First-principles data

crystal	space group	theory	remark	result
CdZnWO4	Pmc21	DFT (PBEsol)	-	atomic volume 11.6 A^3/atom
Ga$_2$AlAs$_3$	Imm2, orthorhombic	DFT (r2SCAN)	without LO-TO splitting	highest phonon wavenumber at q = 0 (without LO–TO splitting) 362 cm⁻¹